gaseous TaF5(OH2), name: aquapentafluorotantalum by G0W0@ωB97X-D3(BJ)//ωB97X-D3(BJ) (remark: not checked against measurements) -> binding energy of occupied level 1, counted from the highest, with levels of like energy grouped 14.3 eV, binding energy of occupied level 2, counted from the highest, with levels of like energy grouped 14.8 eV, binding energy of occupied level 3, counted from the highest, with levels of like energy grouped 15.0 eV, binding energy of occupied level 4, counted from the highest, with levels of like energy grouped 15.4 eV, binding energy of occupied level 5, counted from the highest, with levels of like energy grouped 15.9 eV, binding energy of occupied level 6, counted from the highest, with levels of like energy grouped 16.7 eV
perovskite BaZrO3 with 6 Hf for Zr in 8 formula units, one quasi-random cell, stress-free, space group Pmma, pseudocubic axes a ≤ b ≤ c, single domain at 0 K and fixed strain by DFT (LDA) (remark: the same calculation in r2SCAN+rVV10 missed its lab check; its symmetry isn't settled) -> average static dielectric constant 42.0, ε_a(0) 42.6, b-axis static k value 42.7, c-axis static dielectric constant 40.7
W_Co at the Si-terminated CoSi2(111)/β-Si3N4(0001) coincidence interface, most stable site, one solute atom per 0.49 nm², matched at 4:1 surface cells, rotated by 0°, Si3N4 strained by -1.2% and -1.2% by DFT-r2SCAN (remark: an idealized interface, with no sites tried inside the Si3N4) -> nearest Si neighbor distance of the W solute 2.46 Å, nearest Co neighbor distance of the W solute 3.27 Å, Q_Bader(W solute) -0.01 e, Voronoi polyhedral volume of the W solute atom 15.6 Å^3
A-type lanthanum(III) oxide, V_La–Hf_La, charge -3, spin 1/2, about C1 symmetry, nucleus: La with 7 O at 2.32 to 2.76 Å, 6.77 Å from the atom with the most spin by PBEsol on HSE06 geometries (remark: not fully relaxed; probably depends on the cell's size; the isotropic part lacks core polarization) -> A_iso(¹³⁹La) 22.2 MHz, anisotropic HF constant b of ¹³⁹La (defined by A∥ = a + 2b) -0.41 MHz
interstitial O near the interface of HfO2 on Ge(001), 0.5 Å into the Ge from interface 1, the upper (001) face of Ge against HfO2, bonded to 2 Ge at charge +2, bonded to 1 Ge + 1 Hf at charge -2, Fermi level at the VBM of Ge, against O2 molecules by DFT-r2SCAN (remark: one site in one model; includes a wider rearrangement of the stack; not checked against measurements) -> E_form(q = +2) -2.96 eV
O vacancy with added F near the amorphous ZrO2/amorphous SiO2 interface, 1.2 Å into the amorphous ZrO2 from interface 1 by HISS (remark: one site in one model; the defect moves or rebonds away from this site; a lower structure may be missing; includes a wider rearrangement of the stack; its depth differs with its charge; not checked against measurements) -> defect passivation energy, F2 molecule reference, mid-gap Fermi level of amorphous ZrO2 (negative = energy released) -3.85 eV, defect passivation energy using HF precursor, 1/2 H2 released, mid-gap Fermi level of amorphous ZrO2 (negative = energy released) -0.81 eV
cubic platinum dialuminide (space group Fm-3m, #225), fluorite-type structure, under a constant hydrostatic pressure of 4 GPa, in shear on (001) along [110], other stresses relaxed, stress and strain counted from the hydrostatic state by DFT-r2SCAN (remark: past the first instability in r2SCAN) -> relative volume change at 31.5% shear strain -3.5 %, relative volume change at 35% shear strain -4.8 %
m-hafnium dioxide, Zr_Hf–La_Hf, charge 0, spin 1/2, about C1 symmetry, nucleus: La with 7 O at 2.24 to 2.44 Å, part of the defect, 2.36 Å from the atom with the most spin by PBEsol on HSE06 geometries -> integrated spin magnetization in the atom's Voronoi volume 0.028 electrons